Q: What does HSE06 hybrid DFT give for the Te-for-As or Te-for-P substitution at the heterointerface of In<sub>0.5</sub>Ga<sub>0.5</sub>P on (001)-oriented GaAs (1.56×10¹⁴ atoms/cm²)?
A: The energy for As-site substitution in the GaAs interior with respect to the main interfacial site is -0.01 eV, the energy with respect to the main interfacial site when replacing arsenic in the first atomic layer of GaAs is -0.01 eV, the relative energy (P site in the 2nd atomic layer of In<sub>0.5</sub>Ga<sub>0.5</sub>P vs. main interface site) is 0.00 eV and the energy for P-site substitution in the In<sub>0.5</sub>Ga<sub>0.5</sub>P interior with respect to the main interfacial site is 0.00 eV.

Task: estimate the r2SCAN with HSE06 band edges result for 3C-SiC (001) with a gallium overlayer (remark: this method failed its lab check).
Answer: electron injection barrier 0.17 eV and hole injection barrier 2.05 eV

Task: estimate the r2SCAN+rVV10 with HSE06 band edges result for the lanthanum disilicate (001)/RbDyO<sub>2</sub> (10-11) heterointerface (remark: 4f levels left out).
Answer: barrier height for holes going from the film to the substrate -1.73 eV and barrier height for electrons going from the substrate to the film 0.19 eV

Task: estimate the r2SCAN+rVV10 result for CuAu (101) on calcium fluoride (110) (fluorite structure) (remark: this method failed a lab check: a work of adhesion's change between two substrates).
Answer: work of separation (WoS) 0.48 J m⁻², W<sub>ad</sub> (capped at 2γ_metal) 0.48 J m⁻² and contact angle 131 °

Task: estimate the r2SCAN+rVV10 result for P4/nmm PrSF(001) on P4/nmm ThOS(001).
Answer: work of interfacial separation 1.50 J m⁻², minimum atom–atom distance between film and substrate 2.88 angstrom and interface dipole -0.28 eV

Task: estimate the r2SCAN+rVV10 result for barium sulfide (100) grown on tetragonal barium titanate (100).
Answer: work of interfacial separation 0.74 J m⁻², minimum atom–atom distance between film and substrate 2.37 angstrom and interface dipole -1.08 eV

Q: What does r2SCAN+rVV10 give for Cmcm ScGe2(010) on I4/mmm Ca4Sb2O(001) (remark: this method failed a lab check: work of separation)?
A: The work of interfacial separation is 1.06 J m⁻².

Q: What does r2SCAN+rVV10 give for Cu<sub>2</sub>CdSiTe<sub>4</sub> (110) grown on Si<sub>2</sub>CN<sub>4</sub> (100)?
A: The work of interfacial separation is 0.45 J m⁻², the minimum atom–atom distance between film and substrate is 1.91 angstrom and the interface dipole is -0.13 eV.

Task: estimate the r2SCAN meta-GGA result for silicon (110) with an ErPt<sub>2</sub> overlayer.
Answer: interface energy 0.02 J m⁻²

Task: estimate the r2SCAN+rVV10 with HSE06 band edges result for Pnma Sb2S3(100) on Pnma Ca3AsN(100).
Answer: barrier height for holes going from the film to the substrate -1.10 eV and barrier height for electrons going from the substrate to the film -0.94 eV

Task: estimate the r2SCAN+rVV10 result for titanium cobalt antimonide (100) grown on magnesium germanium phosphide (001).
Answer: minimum atom–atom distance between film and substrate 2.17 angstrom

Q: What does r2SCAN+rVV10 give for nickel monoaluminide (110) on sodium chloride (001) (rock salt structure) (remark: this method failed a lab check: a work of adhesion's change between two substrates)?
A: The work of separation (WoS) is 0.27 J m⁻², the W<sub>ad</sub> (capped at 2γ_metal) is 0.27 J m⁻² and the contact angle is 150 °.

Task: estimate the r2SCAN+rVV10 with HSE06 band edges result for the magnesium hydride (100)/silver aluminum telluride (110) heterointerface.
Answer: barrier height for holes going from the film to the substrate -2.47 eV and barrier height for electrons going from the substrate to the film 0.44 eV

Q: What does r2SCAN+rVV10 give for Fm-3m CaO(100) on P42/mnm MgF2(100)?
A: The work of interfacial separation is 0.37 J m⁻², the minimum atom–atom distance between film and substrate is 2.05 angstrom and the interface dipole is -1.34 eV.

Q: What does r2SCAN with HSE06 band edges give for aluminum nitride (0001) with a Pt<sub>3</sub>Te<sub>4</sub> overlayer (remark: this method failed its lab check)?
A: The electron injection barrier is 1.46 eV and the hole injection barrier is 4.15 eV.

Task: estimate the a dielectric-dependent hybrid+SOC result for a lanthanum scandate/lanthanum lutetium oxide heterostructure on a (001) BaSnO<sub>3</sub> substrate.
Answer: barrier height for holes going from the first layer to the second layer -0.273 eV, theoretical energy gap of the first layer 6.044 eV and theoretical energy gap of the second layer 6.608 eV

Task: estimate the r2SCAN+rVV10 result for lead (111) on titanium dioxide (110) (rutile structure).
Answer: interfacial distance 2.31 angstrom

Q: What does r2SCAN+rVV10 give for Ge<sub>2</sub>As<sub>2</sub>Te<sub>5</sub> (0001) grown on CsS (101)?
A: The work of interfacial separation is 0.22 J m⁻², the minimum atom–atom distance between film and substrate is 3.81 angstrom and the interface dipole is 1.60 eV.

Q: What does r2SCAN+rVV10 give for tin monoxide (001) grown on strontium stannate (010)?
A: The work of interfacial separation is 0.85 J m⁻², the minimum atom–atom distance between film and substrate is 2.08 angstrom and the interface dipole is 0.34 eV.

Task: estimate the r2SCAN+rVV10 result for indium nitride (10-10) grown on red lead (110).
Answer: work of interfacial separation 1.35 J m⁻², minimum atom–atom distance between film and substrate 2.15 angstrom and interface dipole 0.51 eV

Task: estimate the r2SCAN+rVV10 result for trigonal lanthanum oxide (0001) grown on yttrium fluorosulfide (0001).
Answer: work of interfacial separation 1.56 J m⁻², minimum atom–atom distance between film and substrate 2.14 angstrom and interface dipole -1.71 eV

Q: What does r2SCAN+rVV10 with HSE06 band edges give for Pm-3m LuMg(100) on P21 HfZrO4(001) [ferroelectric hafnia (100)] (remark: this method failed a lab check: a barrier's change between two metals on one substrate)?
A: The electron injection barrier is 1.04 eV and the hole injection barrier is 4.68 eV.

Q: What does r2SCAN with HSE06 band edges give for indium arsenide (110) with a rhenium overlayer (remark: this method failed a lab check: a barrier's change between two contacts on one III–V crystal; this method failed a lab check: a barrier's change between two nitrides or other such compounds on Si or Ge)?
A: The electron injection barrier is -0.61 eV and the hole injection barrier is 0.86 eV.

Q: What does r2SCAN+rVV10 give for single-layer tin diselenide/chromium (110) (remark: the sheet didn't stay whole)?
A: The W<sub>ad</sub> (unrelaxed) is 6.308 J m⁻², the interlayer distance is 1.868 angstrom, the WF of the contact is 5.011 eV and the VL shift on addition of the two-dimensional layer is 0.534 eV.